CuAsS, (001) thin film, about 11 Å thick, with Li for the outermost As
functional: r²SCAN
valence band maximum below the vacuum level: 4.47 eV

(11-20)-oriented trigonal Y3Si2I surface (space group #164), 4.1 Å film
functional: PBEsol
valence band maximum below the vacuum level: 3.75 eV

(100)-oriented orthorhombic ordered Ga0.5Al0.5N surface (space group #31), 4.8 Å film
functional: HSE06@PBE
valence band maximum below the vacuum level: 6.33 eV

(11-20)-oriented rhombohedral Al3GaPAs3 surface (space group #160), 10.0 Å film
functional: r²SCAN
valence band maximum below the vacuum level: 5.60 eV

Cd2SSe (space group P3m1), (11-20) surface, 8.6 Å film
functional: LDA
valence band maximum below the vacuum level: 6.23 eV

(0001)-oriented rhombohedral GaInO3 surface (space group #148), 14.0 Å film
functional: LDA
valence band maximum below the vacuum level: 6.41 eV

TlInS2-II (space group R-3m), (11-20) surface, 7.7 Å film
functional: r²SCAN
valence band maximum below the vacuum level: 5.72 eV

ZnSiN2 (space group P3m1), (11-20) surface, 7.7 Å film
functional: LDA
valence band maximum below the vacuum level: 5.56 eV

NaHS, (100) film, about 11 Å thick (on the ordered crystal's own axes)
functional: PBEsol
valence band maximum below the vacuum level: 4.98 eV

BiSbSeTe2, free-standing 2D crystal
functional: PW91
remark: doubtful
valence band maximum below the vacuum level: 5.81 eV

(010)-oriented monoclinic Al2Ga3AsSb4 surface (space group #8), 8.6 Å film
functional: PBEsol
valence band maximum below the vacuum level: 4.75 eV

zinc-blende AlAs (space group F-43m), (110) surface, 6.1 Å film
functional: r²SCAN
valence band maximum below the vacuum level: 5.60 eV
experimental value: AlAs (F-43m): ionisation energy = 6 eV